DFT results

Q: What does r2SCAN+rVV10 give for the lanthanum platinum antimonide LaPtSb [#156]?
A: The dNN(Pt–Sb) is 2.64 Å and the dNN(La–Pt) is 3.27 Å.